DFT results

Compound & Space group & System & Method & Lowest zone-centre optic mode frequency (negative when imaginary) [cm⁻¹] \\
\hline
InAlP2 & P-4m2 & +3% biaxial strain in the (100) plane & PBEsol & 61.75 \\